r2SCAN+DMFT at 600 K, paramagnetic run on monoclinic Ge2V2O7 [C2/c, no. 15] finished: largest instantaneous local moment along one axis by DMFT = 2.15 μB, paramagnet's largest lasting local moment along one axis by DMFT = 1.96 μB, gap of the paramagnet by DMFT = 2.12 eV
PBEsol+DMFT at 600 K, paramagnetic run on monoclinic Sr2CoGe2O7 [C2/c, no. 15] finished: largest instantaneous local moment along one axis by DMFT = 2.88 μB, paramagnet's largest lasting local moment along one axis by DMFT = 2.90 μB, gap of the paramagnet by DMFT = 3.3 eV
PBEsol+DMFT at 600 K, paramagnetic run on orthorhombic SrCu2O3 [Cmmm, no. 65] finished: largest instantaneous local moment along one axis by DMFT = 0.92 μB, paramagnet's largest lasting local moment along one axis by DMFT = 0.79 μB
r2SCAN+DMFT at 600 K, paramagnetic run on rhombohedral MgVO2 [R-3m, no. 166] finished: largest instantaneous local moment along one axis by DMFT = 2.96 μB, paramagnet's largest lasting local moment along one axis by DMFT = 2.89 μB, gap of the paramagnet by DMFT = 3.4 eV
r2SCAN+DMFT at 600 K, paramagnetic run on monoclinic Y5Mo2O12 [C2/m, no. 12] finished: largest instantaneous local moment along one axis by DMFT = 1.56 μB, paramagnet's largest lasting local moment along one axis by DMFT = 0.34 μB, paramagnet's gap by DMFT = 0.0 eV
PBEsol+DMFT at 600 K, paramagnetic run on trigonal SrMn2F6 [P-31m, no. 162] finished: largest instantaneous local moment along one axis by DMFT = 4.93 μB, paramagnet's largest lasting local moment along one axis by DMFT = 4.92 μB, gap of the paramagnet by DMFT = 6.63 eV
r2SCAN+DMFT at 600 K, paramagnetic run on BiCu3O6 [Cmmm] finished: largest instantaneous local moment along one axis by DMFT = 0.93 μB, paramagnet's largest lasting local moment along one axis by DMFT = 0.41 μB, paramagnet's gap by DMFT = 0.0 eV
r2SCAN+DMFT at 600 K, paramagnetic run on monoclinic BaMnSe3 [C2/c, no. 15] finished: largest instantaneous local moment along one axis by DMFT = 3.52 μB, paramagnet's largest lasting local moment along one axis by DMFT = 3.30 μB
PBEsol+DMFT at 600 K, paramagnetic run on monoclinic CaFeF5 [P21/c, no. 14] finished: largest instantaneous local moment along one axis by DMFT = 4.83 μB, paramagnet's largest lasting local moment along one axis by DMFT = 4.81 μB, gap of the paramagnet by DMFT = 5.5 eV
PBEsol+DMFT at 600 K, paramagnetic run on monoclinic MgCoO2 [P21/m, no. 11] finished: largest instantaneous local moment along one axis by DMFT = 2.90 μB, paramagnet's largest lasting local moment along one axis by DMFT = 2.87 μB, gap of the paramagnet by DMFT = 4.2 eV
PBEsol+DMFT at 600 K, paramagnetic run on orthorhombic CdVO3 [Pnma, no. 62] finished: largest instantaneous local moment along one axis by DMFT = 1.58 μB, paramagnet's largest lasting local moment along one axis by DMFT = 1.00 μB, gap of the paramagnet by DMFT = 0.8 eV